First-principles data

DFT-PBE predicts that Ca2Mn2N in P4/mmm (+1% biaxial strain in the (001) plane, other dimensions held) has a mean distance to the nearest neighbour of 2.404 Å, a shortest distance from Mn to its first shell of neighbours of 1.872 Å and a longest distance from Mn to its first shell of neighbours of 3.168 Å.
DFT (r2SCAN) predicts that CdSO4 (cadmium sulfate) in Cmcm (in the CaSO4 lattice) has a mean distance to the nearest neighbour of 1.624 Å and a mean distance from the Cd site to its 8 nearest neighbours of 2.457 Å.
DFT (r2SCAN) predicts that La2Si2O7 (lanthanum disilicate) in P2_1/m (+1.5% (001) biaxial strain, out-of-plane dimension fixed) has a mean distance to the nearest neighbour of 1.764 Å, a shortest distance from Si to its first shell of neighbours of 1.611 Å and a longest distance from Si to its first shell of neighbours of 1.683 Å.
DFT-PBE gives intermetallic TiTaAl4 in Amm2 (+2% (010) biaxial strain, out-of-plane dimension fixed) a mean distance to the nearest neighbour of 2.758 Å, a shortest distance from Ta to its first shell of neighbours of 2.767 Å and a longest distance from Ta to its first shell of neighbours of 3.080 Å.